## AuZr₈ (001) surface (I4/mmm), 8.4 Å slab
DFT-PBEsol results
density of states within about 0.2 eV of the Fermi level: 1.098 states/eV per atom

## In₄Sr₂Ba₃ (P-3m1), K_Sr defect, substituted fraction x = 1/8
DFT-HSE06 results
density of states within about 0.4 eV of the Fermi level: 0.651 states/eV per atom

## Al₄FeSc₂Si₂ (I4/mmm), neutral Arᵢ defect, supercell of 36 atoms
DFT-r2SCAN results
density of states within about 0.4 eV of the Fermi level: 0.384 states/eV per atom

## K2PdS2 (Pbam)
PET-OMAD-S (machine-learned potential) results
bulk modulus: 34 GPa

## Al₄Ni₃Co (Pmmm), Ag_Ni defect (site 1 of 2), doped with 16.7% silver
DFT (LDA) results
density of states within about 0.4 eV of the Fermi level: 0.477 states/eV per atom
net spin moment of the cell: 0.002 μB
largest spin moment on one atom: 0.001 μB

## Ga₂In₃P₄Sb (11-20) surface (R3m), 6.2 Å slab
N12-SX results
ionization potential: 5.35 eV

## Ag2AuIn (Fm-3m)
DFT-r2SCAN results
remark: doubtful: two programs disagree under PBEsol
reflectance at 589 nm: 72.29 %
extinction coefficient at 589 nm: 4.062
refractive index at 193 nm: 1.055
extinction coefficient at 193 nm: 1.421

## CoSc₂Mg₂ (110) surface (I4/mmm), 8.8 Å slab
DFT (LDA) results
work function: 3.71 eV

## Sc3InAl2N6 (Cm)
DFT-PBEsol results
remark: doubtful: it relaxed to a cell whose proportions differ from the given one's by over 8%
volume: 13.1 Å³/atom

## NbScC₂ (P6₃/mmc)
DFT-PBEsol results
volume: 11.5 Å³/atom

## ZnCu₂GeTe₄ (I-4), Zr_Cu defect (site 2 of 2), substituted fraction x = 1/8
MACE-MPA-0 (machine-learned potential) results
substitution energy: -0.18 eV

## CoGaGe (F-43m), (110) surface, 5.9 Å film
DFT (LDA) results
remark: doubtful: it includes the strain energy of another functional's geometry
surface energy: 1.49 J/m2